Simulation summary

When the rhombohedral Sc4K3Te8(0001) surface (space group R-3m) is calculated with r2SCAN+rVV10, the workfunction is 6.30 eV.
We ran r2SCAN+rVV10 on the cubic RuTeSe(210) surface (space group P2_13) (remark: may be polar) and found that its surface energy γ is 1.48 J m⁻².